DFT results

According to r²SCAN, an O atom (bonded to 2 In and 1 Zn; to 3 In and 1 Zn without the defect; 2.75 Å from the defect) at an O vacancy (charge +2; the missing O was bonded to 3 In; nearest metals In at 2.3 Å, In at 2.4 Å, In at 2.4 Å, In at 3.2 Å and In at 3.5 Å) in amorphous indium zinc oxide with an atomic In:Zn ratio of 5:1 (remark: such values missed their lab check; a learned potential made the glass) has a C_Q(¹⁷O) of 5.01 MHz and an EFG tensor asymmetry of 0.40.